At the r2SCAN level, the recoil ejection of Si(CH3)3 from the surface of trimethylsilylated α-cristobalite SiO2(101) (2.4 OSiMe3/nm², 2.4 OH/nm²) (surface-normal impulse toward the vacuum on all of Si(CH3)3, linked to the slab by 1 Si–O bond, its Si located 2.25 Å below the uppermost atom, 1.63 nm² cell at 0 K) (remark: not checked against measurements) shows an energy cost of removing a neutral Si(CH3)3 group with both fragment and surface held rigid of 5.97 eV.
At the RPBE on r2SCAN geometries level, vacancy-mediated In diffusion in CHf (space group Fm-3m) (Hf-site species + V_Hf pair, chemical-potential range cut off by elemental precipitation or spontaneous vacancies, stability against other compounds not imposed) (remark: the same calculation in r2SCAN missed its lab check; a lower resting form isn't counted; a lower path may be missing; diffusion in real samples may be far faster) shows an E_a for diffusion, equilibrium c_v, Hf-rich of 10.54 eV and an E_a for diffusion, equilibrium c_v, C-rich of 9.42 eV.